loss of one H from AlH3(N(CH3)3)* to form AlH2(N(CH3)3)* and H* on mixed Al/Rh-terminated RhAl(110); harmonic transition-state theory on RPBE//rev-vdW-DF2 (remark: it probably has a faster way to split); log₁₀ of the forward rate constant k_f (s⁻¹) at 200 °C 12.9; log₁₀ of the forward rate constant k_f (s⁻¹) at 300 °C 13.0; log₁₀ of the forward rate constant k_f (s⁻¹) at 400 °C 13.0; log10 of the backward rate constant in site⁻¹ s⁻¹ at 300 °C and unit coverages 12.4; log10 γ at 300 °C, γ = reaction probability per gas-surface collision 0.0